Computed values

Compound  Space group  Case  Theory  Result
wurtzite AlN  P63mc  Be on Al's site next to a vacancy of N  r²SCAN  binding energy (positive means attraction) for Be_Al⁰ + V_N²⁺ → (Be_Al–V_N)²⁺ 2.68 eV; binding energy (positive means attraction) for Be_Al⁰ + V_N⁺ → (Be_Al–V_N)⁺ 2.17 eV; binding energy (positive means attraction) for Be_Al⁻ + V_N⁺ → (Be_Al–V_N)⁰ 1.46 eV; binding energy (positive means attraction) for Be_Al⁻ + V_N⁰ → (Be_Al–V_N)⁻ 0.59 eV
Ta₂Ni₀.₂₅Si₀.₇₅  I4/mcm  random solid solution  r²SCAN  ΔH_mix -37.6 meV atom⁻¹; regular solution parameter Ω -0.601 eV per shared site; density ρ 13.85 g/cm^3; deviation from Vegard's law, (V − V_Vegard)/V_Vegard 0.1 %